Computed values

TiAl2 (space group No. 139)
functional: r²SCAN
magnetic moment per atom: 0.0 μ_B/atom

Y3Al (space group No. 221)
functional: r²SCAN+rVV10
magnetic moment per atom: 0.3 μ_B/atom

HfZnAl2 (space group No. 152)
functional: r²SCAN
magnetic moment per atom: 0.0 μ_B/atom

T′-phase Eu2CuO4
functional: r²SCAN
magnetic moment per atom: 0.0 μ_B/atom

BaGe3 (space group P63/mmc)
functional: PBEsol
magnetic moment per atom: 0.0 μ_B/atom

hexagonal Na3Bi (space group P63/mmc)
functional: r²SCAN
magnetic moment per atom: 0.0 μ_B/atom

KBCl4 (potassium tetrachloroborate) (space group No. 62)
functional: r²SCAN
magnetic moment per atom: 0.0 μ_B/atom

SbAsF6 (space group No. 43)
functional: PBEsol
magnetic moment per atom: 0.0 μ_B/atom

NaInNb2Te4 (space group No. 164)
functional: r²SCAN+rVV10
magnetic moment per atom: 0.0 μ_B/atom

Li5MgSi2 (space group P-4m2)
functional: r²SCAN
magnetic moment per atom: 0.0 μ_B/atom

Zr6FeBi2 (space group P-62m)
functional: PBEsol
magnetic moment per atom: 0.0 μ_B/atom

ZnHfSe3 (space group No. 36)
functional: HSE06+D3
magnetic moment per atom: 0.0 μ_B/atom

LiInI2 (space group R-3m)
functional: r²SCAN+rVV10
magnetic moment per atom: 0.0 μ_B/atom

LiGaSeS (space group Cc)
functional: HSE06
magnetic moment per atom: 0.0 μ_B/atom

Ba2SrO3 (space group No. 139)
functional: r²SCAN+rVV10
magnetic moment per atom: 0.0 μ_B/atom

PtF4 (space group Fdd2)
functional: r²SCAN
magnetic moment per atom: 0.0 μ_B/atom